Calculated properties

MnO2 (manganese dioxide) (space group #87), element: Mn by PBEsol+U+V → mean U by linear response 7.69 eV, mean V to the ligands by linear response 1.37 eV, d share of the valence-band top by PBEsol+U+V 6 %